Simulation summary

Calculations on the point defect Hg_Au in AuPt [P-6m2] (1 of 18 replaced) with optB86b-vdW (remark: doubtful: it includes the strain energy of another functional's geometry) yield a ΔE_sub of -0.01 eV.

With PET-OMat-S (machine-learned potential), we obtain for the point defect Zn_Li in SnPt2Li [P6_3/mmc] (1 of 8 replaced) a ΔE_sub of 0.52 eV.